## monoclinic Co₃FePt [P2₁/m, No. 11]
r²SCAN results
volume: 12 Å3/atom

## monoclinic ordered Sn₀.₆Si₀.₄ [Cm, No. 8], neutral V(Sn) center (site 5 of 6), supercell of 30 atoms
MS1 results
DOS near E_F (about ±0.4 eV): 0.232 states/eV per atom

## tetragonal Ru₅V₄Zr [P4/mmm, No. 123], neutral Zr(Ru) center (14-fold site), 40-atom simulation cell, with respect to the elemental phases
HSE results
remark: doubtful: it includes the strain energy of another functional's geometry
ΔE_f: 0.9 eV

## SrMgAu2Ga2 [P-3m1], Sn substituting for Mg, 1 in 9
r²SCAN results
remark: doubtful
substitutional energy: 1.3 eV

## monoclinic Cu₂Rb₂S₄Zr(010) surface [C2/m, No. 12], 3.8 Å slab
MVS results
electron affinity (EA): 1.7 eV

## tetragonal Cu₂Pd₉Zn [P4/mmm, No. 123], Cd(Zn) center, 1 of 4 replaced
r2SCAN+SOC results
DOS near E_F (about ±0.4 eV): 0.863 states/eV per atom

## BeZnSe2 [Pmc21], (010) surface, 19.8 Å film
HSE results
calculated minimum direct band gap: 3.386 eV

## orthorhombic Au₃Pd₁₃ [Amm2, No. 38], Zn(Pd) center (site 1 of 7), 1 of 26 replaced
HSE results
DOS near E_F (about ±0.4 eV): 0.906 states/eV per atom

## tetragonal Co₂Nb₂Rh(100) surface [P4/mbm, No. 127], 13.5 Å slab
HSE results
calculated E_g: 0.0 eV

## CsCl-type IrYb(110) surface, 13.9 Å slab
GGA-PBEsol results
remark: doubtful
DOS near E_F (about ±0.2 eV): 4.119 states/eV per atom

## orthorhombic GaRu₂V₂ [Cmcm, No. 63]
PET-MAD-S 1.6 (machine-learned potential) results
ΔE_f: -0.4 eV/atom

## orthorhombic Al₅CoCu₂NiRu [Amm2, No. 38]
SevenNet-l3i5 (machine-learned potential) results
polycrystalline transverse sound velocity: 2.504 km/s
Debye temperature from elastic constants: 361.1 K

## hexagonal CuMgP [P6₃/mmc, No. 194]
r2SCAN+D3(BJ) results
ΔE_f: -0.5 eV/atom

## Nb4Al2CN [P-3m1], Ta substituting for Nb (next to 3 C), 1 in 16
r²SCAN results
DOS near E_F (about ±0.4 eV): 0.327 states/eV per atom

## monoclinic Au₄Cu₅Zn(010) surface [C2/m, No. 12], 7.7 Å slab
r²SCAN results
surface formation energy: 1.3 J m-2

## monoclinic BiGeTe₃ [P2₁/m, No. 11], 2D sheet, 1 monolayer
r2SCAN+rVV10 results
remark: doubtful
DOS near E_F (about ±0.2 eV): 0.421 states/eV per atom